According to r²SCAN+U, FeMoF6 (Imma) (remark: the magnetic order is undecided) has an energy change from FM to the most stable non-FM ordering of -56 meV per magnetic atom.

According to DFT-r2SCAN, PtPdNi4 (P4/mmm) has an energy change from FM to the most stable non-FM ordering of 10 meV per magnetic atom.

According to r²SCAN+U, Mo4Sc2Fe2NiMg3O16 (P2/m) has an energy change from FM to the most stable non-FM ordering of -174 meV per magnetic atom.

At the DFT-r2SCAN level, FeNb2 (P42/mnm) shows an energy change from FM to the most stable non-FM ordering of -43 meV per magnetic atom.

According to DFT-r2SCAN, Ca2Mg3CdNiS7 (R3m) has an energy change from FM to the most stable non-FM ordering of -8 meV per magnetic atom.

According to DFT-r2SCAN, ZnYbTlCl7 (P-1) has an energy change from FM to the most stable non-FM ordering of -4 meV per magnetic atom.

According to r²SCAN+U, WCrO4 (Cmmm) has an energy change from FM to the most stable non-FM ordering of 3 meV per magnetic atom.

At the r²SCAN+U level, Ga2Mn2O5 (P63/mmc) shows an energy change from FM to the most stable non-FM ordering of -140 meV per magnetic atom.